Calculated properties

asymmetric coincidence-site-lattice GB in bcc Mo, Σ = 75, 52.2°, (3 -4 0)/(2 -11 10), with C interstitial, site no. 133 of 140 in order of increasing energy from a machine-learning potential, 0.67 solutes per nm² by r2SCAN (remark: not checked against measurements) => energy of segregation from the most favorable bulk Mo site (negative for exothermic segregation) 0.01 eV